Calculated properties

## OH-terminated amorphous InGaZnO₄ (6.9 OH nm⁻²), surface Ga atom (bonded to 3 O, and to O of the adsorbate; 1.1 Å below the adsorbate-free surface's top heavy atom) beside the adsorbed product of the step O-GaMe2* + H2O → O-GaMe(OH)* + CH4 (earlier: GaMe3 binds at O-H and loses Me as CH4), θ = 0.86 nm⁻²
r2SCAN ΔSCF on r2SCAN+rVV10 geometries results
remark: its lab check passed, but had no case like this; one small patch, and a learned potential made the glass; the surface is metastable, as it has a lower form; the product may have lower forms
Ga 2p3/2 BE shift from the substrate signal: 0.81 eV
Ga 2p3/2 XPS shift due to initial-state effects, measured from the substrate's own peak: 0.32 eV
screening component of the substrate-referenced gallium 2p3/2 binding-energy shift: 0.49 eV